HSE06-D3//r2SCAN+rVV10 gives 1,3-dimethylimidazol-2-ylidene adsorbed on diamond(100)-(2×1), with one H on each dimer atom (coverage 0.99 × 10¹⁴ cm⁻², molecular state) (remark: not checked against measurements) a ΔE_ads (negative means binding) of -0.51 eV.